First-principles data

PBEsol run on WMoTe4, 2D form, uniaxially strained by -1% along a shortest lattice vector finished: lattice constant a = 3.388 Å, lattice constant b = 6.286 Å, mean distance to the nearest neighbour = 2.722 Å, height between the outermost atoms = 4.143 Å, shortest distance from W to its first shell of neighbours = 2.684 Å, longest distance from W to its first shell of neighbours = 2.835 Å
rigid-ion Morse (force field) run on Li2SrSiO4 (P3121) finished: volume = 11.7 Å³ per atom
PBEsol run on BaCd2P2 (P-3m1), +1% biaxial strain in the (11-20) plane finished: hole mass (harmonic mean over directions) = 0.137 m_e
PBE run on RbCaBr2I (Pmma) finished: longest distance from Rb to its first shell of neighbours = 4.251 Å
MACE-MPA-0 (machine-learned potential) run on InBSb2 (P3m1), +0.8% biaxial strain in the (11-20) plane finished: energy relative to the unstrained cell = 0.881 meV/atom, mean in-plane stress, positive in tension = 0.668 GPa
HSE06 run on beta-Ge3N4 (P63/m), (0001)-plane biaxial strain: -1.5% finished: calculated band gap = 3.50 eV
PBEsol run on CuAlTe2 (I-42d), +2.4% strain along the [110] axis, no transverse cell relaxation (remark: without LO-TO splitting) finished: highest zone-center phonon = 314 cm⁻¹
PBE+U run on Li3Zn4VO8 (C2/m) finished: volume = 9.7 Å³ per atom
PBEsol run on YScAlN3 (P3m1) (remark: doubtful: the gap is so narrow that the bands may be inverted) finished: hole mass (harmonic mean over directions) = 0.423 m_e
LDA run on AlGaP2 (P-4m2), -2.25% uniaxial strain along [110] (remark: without LO-TO splitting) finished: highest zone-center phonon = 451 cm⁻¹
PBE+U run on Ca4Ni9O17 (C2) finished: calculated gap between filled and empty bands at the mesh's k-points, which can be wider than the band gap (0 if under 0.1 eV) = 0.00 eV
r2SCAN run on BiAlPAs (Pmm2) (remark: doubtful) finished: density of states within about 0.2 eV of the Fermi level = 0.145 states/eV per atom